Task: estimate the r2SCAN result for SnLu3C (Pm-3m, no. 221) (on the lattice of Sc3SnC).
Answer: resistivity ρ at 300 K 21.5 μΩ·cm

Task: estimate the PET-MAD-S 1.6 (machine-learned potential) result for ZnCdCa2Se4 (Amm2, no. 38).
Answer: formation energy per atom -1.35 eV per atom